Crystal, Space group, Method, Remark, Pugh's ratio B/G, vl [km/s], Transverse elastic wave velocity vt [km/s], Average sound velocity [km/s], Debye characteristic temperature [K], Minimum lattice thermal conductivity κ_min [W m⁻¹ K⁻¹]
MnIn2Se3S, P1, r2SCAN+rVV10, -, 2.09, 3.39, 1.83, 2.05, 203, 0.44
RhIr5Al6, Cmmm, r²SCAN, "metallic, and in good metals electrons carry most of the heat", 2.03, 5.66, 3.09, 3.45, 432, 1.2